Simulation summary

Hf3TiN4 [R-3m], +3% biaxial strain in the (0001) plane by optB88-vdW => average DOS within approximately ±0.2 eV of the Fermi level 0.346 states/eV per atom, E_strain 28.15 meV atom⁻¹, avg. in-plane stress (+ = tension) 13.01 GPa
α-Na2IrO3, +2.25% strain along [100], no Poisson relaxation by SevenNet-l3i5 (machine-learned potential) => E_strain 3.105 meV atom⁻¹, uniaxial stress (+ tensile, − compressive) 3.748 GPa
ZrTaW2Si8 [C222], uniaxial [100] strain of -1% by DFT-PBEsol => average DOS within approximately ±0.4 eV of the Fermi level 0.354 states/eV per atom, E_strain 0.850 meV atom⁻¹, uniaxial stress (+ tensile, − compressive) -1.647 GPa
Sc4In2GaAlN8 [Cm], uniaxial [010] strain of +4.5% by DFT-PBEsol (remark: doubtful) => direction-averaged hole mass mh (harmonic mean) 0.585 mₑ
Li2SbNbO6 [R-3] by PW91 => me* 0.70 mₑ
Cd4TeSe2S [P-42m] by PW91 => elastic stiffness coefficient c33 56.76 GPa, elastic stiffness coefficient c44 19.61 GPa, Hill-averaged Poisson ratio 0.360, aggregate compressional wave velocity VP 3.513 km/s, isotropic aggregate VS 1.641 km/s, Debye characteristic temperature from elastic data 175.8 K
SnGeSeTe [Pm], +3.6% shear deformation between [100] and [010] by rev-vdW-DF2 => direction-averaged hole mass mh (harmonic mean) 0.358 mₑ, E_strain 4.129 meV atom⁻¹, tangential stress 1.321 GPa
NbSSe [P-6m2] by DFT-PBE (remark: doubtful: it includes the strain energy of another functional's geometry) => ΔEf -0.9 eV atom⁻¹